First-principles data

compound & symmetry & method & formation energy [eV/atom] \\
\hline
NiAg2Cu4 & I4mm & vdW-DF-cx & 0.07 \\
Ge6Si5Sn & P-4m2, no. 115 & DFT (PBEsol) & 0.05 \\
GaSnTe2 & P4/mmm & DFT (PBEsol) & -0.21 \\
PdSe & P42/m & SevenNet-l3i5 (machine-learned potential) & -0.33 \\